Computed values

low-density a-InGaZnO4 (ρ = 5.53 g/cm³), O atom (bonded to 1 In and 2 Ga; 2.75 Å from the defect) at an O vacancy holding one H (charge -1; as H on metal; the missing O was bonded to 2 In and 1 Ga; nearest metals In at 1.9 Å, Ga at 1.9 Å, In at 2.1 Å, Zn at 3.9 Å and Zn at 3.9 Å)
functional: HSE06 on r2SCAN geometries
remark: such values missed their lab check; a learned potential made the glass; metals trap two of the electrons, and in HSE06 such forms are almost never as stable as charge +1
quadrupole coupling C_Q of ¹⁷O: 4.57 MHz